With r²SCAN ΔSCF on r²SCAN+rVV10 geometries, we obtain for an N atom (in C4H12N2Sn; bonded to 2 C and Sn; accepting an H bond from O) of the adsorbed product of the step O-H* + O-Sn(NMe2)3* → (O)2Sn(NMe2)2* + HNMe2 (earlier: Sn(NMe2)4 binds at O-H and loses NMe2 as HNMe2) on rutile SnO2(110) hydroxylated to 4.7 terminal OH and 4.7 bridging OH per nm² (at a coverage of 0.78/nm²) (remark: its lab check passed, but had no case like this; the product may have lower forms) an EB(N 1s) (adsorbate-free surface E_vac = 0, calibrated to one experimental line) of 404.17 eV.
With PBEsol ΔSCF on r²SCAN+rVV10 geometries, we obtain for an N atom (in C4H12N2Sn; bonded to 2 C and Sn) of reacted Sn(NMe2)4 (split into C4H12N2Sn (on Al and N), C2H6N (on Al and N) and C2H6N (on Al)) on clean AlN(10-10) (at a coverage of 0.59/nm²) (remark: its lab check passed, but had no case like this; other products may be lower) an EB(N 1s) (adsorbate-free surface E_vac = 0, calibrated to one experimental line) of 402.24 eV and a ΔBE(N 1s) vs. the substrate peak of 0.88 eV.
Calculations on an N atom (bonded to 6 Ti at 2.06 to 2.13 Å; 3.5 Å from the defect's centre; 2.1 Å into the electrode from the electrode's outer plane) at interstitial H (3.2 Å into the electrode from the electrode's outer plane) in a stack of amorphous HfO2 between TiN(001) electrodes with r²SCAN ΔSCF (remark: atoms' shifts narrowly missed their lab check; one small model of the interface; the stack has a lower, rebuilt form) yield a N 1s CEBE (zero at EF, scale calibrated to one measured line) of 397.35 eV and a N 1s binding energy shift with respect to the average peak position within the electrode without the defect of 0.22 eV.
With PBEsol ΔSCF on r²SCAN+rVV10 geometries, we obtain for an N atom (bonded to 2 H and N, and to Ge of the surface) of intact adsorbed N2H4 on adsorbate-free Ge(100) with buckled Ge-Ge dimers in a p(2×2) arrangement (at a coverage of 0.78/nm²) an EB(N 1s) (adsorbate-free surface E_vac = 0, calibrated to one experimental line) of 406.39 eV.
With r²SCAN ΔSCF on r²SCAN+rVV10 geometries, we obtain for an N atom (in H3N2; bonded to 2 H and N, and to Pt of the surface) of the adsorbed product of the step N2H4 → NHNH2* + H* (N2H4 dissociates at a bond to H) on bare Pt(111) slab (at a coverage of 0.94/nm²) (remark: the program warned about the relaxation's electronic state; the product may have lower forms) a binding energy of the N 1s photoemission line (zero at the Fermi level, calibrated using one measured line) of 400.65 eV.
Calculations on an N atom (bonded to 1 Al at 1.93 Å and 4 Ta at 2.16 to 2.37 Å; bonded to the added Al; 0.3 Å into the electrode from the electrode's outer plane) at Al on Ta's site (in the electrode's outer plane) in a stack of TaN(001)/a-HfO2/TaN(001) (+4.8 O/nm²) with PBEsol ΔSCF on r²SCAN geometries (remark: atoms' shifts narrowly missed their lab check; one small model of the interface; the stack has a lower, rebuilt form) yield a N 1s CEBE (zero at EF, scale calibrated to one measured line) of 397.32 eV, a N 1s binding energy shift with respect to the average peak position within the electrode without the defect of -0.98 eV, an initial-state part of ΔEB(N 1s) w.r.t. the mean EB of interior electrode sites with the defect absent of -1.13 eV and a core-hole relaxation part of the N 1s chemical shift with respect to the average line inside the electrode in the pristine structure of 0.15 eV.
Calculations on a surface N atom (bonded to 2 Si, and to Si of the adsorbate; 0.2 Å below the adsorbate-free surface's top heavy atom) beside reacted SiH2(NHtBu)2 (split into C8H19N2Si (on N and Si), H (on Si) and 2 × H (on N)) on bare β-Si3N4 (0001) surface (at a coverage of 0.67/nm²) with PBEsol ΔSCF on r²SCAN+rVV10 geometries (remark: its lab check passed, but had no case like this; the surface is metastable, as it has a lower form; other products may be lower) yield an EB(N 1s) (adsorbate-free surface E_vac = 0, calibrated to one experimental line) of 402.80 eV and a ΔBE(N 1s) vs. the substrate peak of -0.01 eV.
With HSE06 ΔSCF on r²SCAN+rVV10 geometries, we obtain for an N atom (bonded to 2 C and W, and to Mg of the surface; one of 2 alike) of intact adsorbed W(NtBu)2(NMe2)2 on bare MgO(100) (coverage 0.57 per nm²) (remark: its lab check passed, but had no case like this) an EB(N 1s) (adsorbate-free surface E_vac = 0, calibrated to one experimental line) of 402.43 eV.